{"compound": "In4Au2Pd3", "space_group": "#12", "method": "r²SCAN", "ε_2 at 0.5 eV excluding the intraband (Drude) term": 89, "ε_2 at 0.75 eV excluding the intraband (Drude) term": 66, "ε_2 at 1 eV excluding the intraband (Drude) term": 39, "ε_2 at 1.25 eV excluding the intraband (Drude) term": 27, "ε_2 at 1.5 eV excluding the intraband (Drude) term": 22, "ε_2 at 2 eV excluding the intraband (Drude) term": 15}
{"compound": "PtZr6Se2", "space_group": "#189", "method": "r²SCAN", "ε_2 at 3 eV excluding the intraband (Drude) term": 14, "ε_2 at 5 eV excluding the intraband (Drude) term": 8.7}